First-principles data

We ran PBEsol on Ga diffusion along the Σ3 (111)[1-10] symmetric tilt grain boundary in fcc Cu (remark: the same calculation in r2SCAN missed its lab check) and found that its segregation energy from the energetically most favorable site in bulk copper (negative if exothermic) is 0.00 eV. We ran RPBE on Al diffusion along the coincidence interface of Cu(111) with Ru(0001) (matched at 13:12 surface cells, rotated by 16.1°, Ru strained by -2.7% and -2.7%) (remark: the same calculation in r2SCAN missed its lab check; an idealized interface) and found that its segregation energy from the energetically most favorable site in bulk copper (negative if exothermic) is -0.37 eV. When P diffusion along the coincidence interface of Cu(111) with N-terminated TiN(111) (matched at 4:3 surface cells, rotated by 30°, TiN strained by -2.4% and -2.4%) is calculated with PBEsol (remark: the same calculation in r2SCAN missed its lab check; an idealized interface), the segregation energy from the energetically most favorable site in bulk copper (negative if exothermic) is -0.35 eV. We ran PBEsol on Ag diffusion along the coincidence interface of Cu(111) with β-Si3N4(0001) (commensurate 9:1 interface supercell, rotated 0°, Si3N4 strained -0.3%/-0.3%) (remark: the same calculation in r2SCAN missed its lab check; an idealized interface) and found that its segregation energy from the energetically most favorable site in bulk copper (negative if exothermic) is -0.27 eV. We ran r2SCAN on Pt diffusion along the coincidence interface of Cu(111) with bcc Ta(110) (matched at 14:10 surface cells, rotated by 10.2°, Ta strained by 3.1% and -2.7%) (remark: this method missed its lab check; an idealized interface) and found that its segregation energy from the energetically most favorable site in bulk copper (negative if exothermic) is -0.73 eV. When Ta diffusion along the coincidence interface of Cu(111) with Si-terminated 3C-SiC(111) (matched at 13:9 surface cells, rotated by 13.9°, SiC strained by -1.4% and -1.4%) is calculated with RPBE (remark: the same calculation in r2SCAN missed its lab check; an idealized interface), the segregation energy from the energetically most favorable site in bulk copper (negative if exothermic) is -0.99 eV.